Simulation summary

Compound	Space group	Case	Functional	Remark	Result
rock-salt HfN	Fm-3m	(001) surface, 13.5 Å film	DFT (PBEsol)	-	DOS near E$_{F}$ (about ±0.2 eV) 0.271 states/eV per atom
In$_{2}$NSb (11-20) surface	R3m, No. 160	slab thickness = 5.8 Å	DFT (PBEsol)	-	DOS near E$_{F}$ (about ±0.2 eV) 0.227 states/eV per atom
Ti$_{3}$GaAl$_{2}$	-	(001)-oriented slab, ~14 Å slab cut parallel to the {101} planes of the tetragonal parent structure	rev-vdW-DF2	-	DOS near E$_{F}$ (about ±0.2 eV) 1.091 states/eV per atom
AgAl5	C2/m	(100) surface, 21.0 Å film	r²SCAN+rVV10	doubtful	DOS near E$_{F}$ (about ±0.2 eV) 0.361 states/eV per atom
CdI2-type FeBr$_{2}$	-	two-dimensional crystal, 3L	DFT (PBE)	-	DOS near E$_{F}$ (about ±0.2 eV) 0.875 states/eV per atom; electron spin polarization in an energy window around E$_{F}$ -100 %; maximum spin magnetic moment on a single atom 3.495 μ_B
antifluorite Be2B	Fm-3m	(111) surface, 10.6 Å film	PBEsol+D3(BJ)	-	DOS near E$_{F}$ (about ±0.2 eV) 0.318 states/eV per atom
delta′-NbN (10-10) surface	-	slab thickness = 5.2 Å	DFT (PBE)	-	DOS near E$_{F}$ (about ±0.2 eV) 0.774 states/eV per atom
L11 PtCu (10-10) surface	R-3m, No. 166	slab thickness = 3.9 Å	BLYP	-	DOS near E$_{F}$ (about ±0.2 eV) 0.783 states/eV per atom
SnGe$_{2}$ (10-11) surface	P-3m1, No. 164	7.0 Å slab, dangling bonds saturated with H	DFT (PBE)	-	DOS near E$_{F}$ (about ±0.2 eV) 0.044 states/eV per atom
ordered Ga$_{0.5}$Al$_{0.5}$	R-3m, No. 166	-	DFT (PBE)	-	DOS near E$_{F}$ (about ±0.2 eV) 0.395 states/eV per atom; mean carrier speed at the Fermi energy 14.11 10⁵ m/s
ordered Sc$_{0.5}$In$_{0.5}$N	-	(100)-oriented slab, ~10 Å slab cut parallel to {110} of the cubic parent structure, with Al occupying the outermost Sc sites	DFT (PBE)	-	DOS near E$_{F}$ (about ±0.2 eV) 0.209 states/eV per atom
CoFe (010) surface	P2$_{1}$/m, No. 11	slab thickness = 11.8 Å	DFT (LDA)	-	DOS near E$_{F}$ (about ±0.2 eV) 1.139 states/eV per atom; electron spin polarization in an energy window around E$_{F}$ -64.22 %; maximum spin magnetic moment on a single atom 2.661 μ_B
CuNiSeTe	R3m, No. 160	-	BLYP	-	DOS near E$_{F}$ (about ±0.2 eV) 0.573 states/eV per atom; mean carrier speed at the Fermi energy 5.336 10⁵ m/s
TiSiGe	F222	(110) surface, 4.2 Å film	optB88-vdW	doubtful	DOS near E$_{F}$ (about ±0.2 eV) 0.396 states/eV per atom
GeSe$_{2}$	P-3m1, No. 164	-	LDA (VWN)	-	DOS near E$_{F}$ (about ±0.2 eV) 0.334 states/eV per atom; mean carrier speed at the Fermi energy 3.496 10⁵ m/s
BaSi	Cmcm, No. 63	-	DFT (PBE)	-	DOS near E$_{F}$ (about ±0.2 eV) 0.334 states/eV per atom; mean carrier speed at the Fermi energy 2.873 10⁵ m/s
CaFe$_{2}$PAs (100) surface	I4mm, No. 107	slab thickness = 7.7 Å	DFT (LDA)	doubtful	DOS near E$_{F}$ (about ±0.2 eV) 0.881 states/eV per atom
ordered Hf$_{0.5}$Zr$_{0.5}$N (001) surface	I4$_{1}$/amd, No. 141	slab thickness = 9.0 Å	vdW-DF-cx	-	DOS near E$_{F}$ (about ±0.2 eV) 0.356 states/eV per atom
SmCd	Pm-3m, No. 221	-	DFT (PBE)	-	DOS near E$_{F}$ (about ±0.2 eV) 3.856 states/eV per atom; mean carrier speed at the Fermi energy 0.935 10⁵ m/s; electron spin polarization in an energy window around E$_{F}$ 84.27 %; maximum spin magnetic moment on a single atom 5.519 μ_B
WMoSi4	-	(100) film, about 8 Å thick ({001} on the underlying tetragonal axes), with As for the outermost Si	PW91	-	DOS near E$_{F}$ (about ±0.2 eV) 0.715 states/eV per atom
melonite (NiTe$_{2}$)	-	(10-10) facet, slab thickness = 13.3 Å	DFT (PBE)	-	DOS near E$_{F}$ (about ±0.2 eV) 0.540 states/eV per atom
hexagonal GeSb$_{2}$Te$_{4}$ (10-11) surface	-	slab thickness = 7.5 Å	DFT (r2SCAN)	-	DOS near E$_{F}$ (about ±0.2 eV) 0.557 states/eV per atom
Li$_{4}$MgHg$_{2}$Ge (11-20) surface	R3m, No. 160	slab thickness = 9.1 Å	DFT (PBEsol)	-	DOS near E$_{F}$ (about ±0.2 eV) 0.266 states/eV per atom
Ru$_{2}$Ir	-	(0001)-oriented slab, ~13 Å slab cut parallel to {111} of the cubic parent structure, with Ag occupying the outermost Ru sites	DFT (PBEsol)	-	DOS near E$_{F}$ (about ±0.2 eV) 0.760 states/eV per atom